Calculated properties

rhombohedral titanium tantalum vanadium carbide (Ti₂TaVC₄) (space group R-3m)
functional: DFT (PBEsol)
remark: without LO-TO splitting
highest optical phonon frequency at Γ: 734 1/cm